DFT results

Q: What does PBEsol on HSE06 geometries give for Ta on the Hf site neighboring La on the Hf site (TaHf–LaHf) in HfO2 (hafnia) (space group Pca21) (charge +1, spin 1/2, about C1 symmetry, nucleus: Hf with 7 O at 2.03 to 2.28 Å, 4.0 Å from the atom with the most spin) (remark: a lower, rearranged state exists; the electron may be partly the host's own)?
A: The Voronoi atomic spin population ρ is 0.007 electrons.